Simulation summary

RPBE run on K2MgAu9 (110) surface (No. 47) (remark: on the KAu side of (110), next to Au and K, at a higher saddle than the lowest, with the bond at 1.45 Å) finished: transition-state energy ETS for dissociative adsorption of O2 with the RPBE functional = -0.63 eV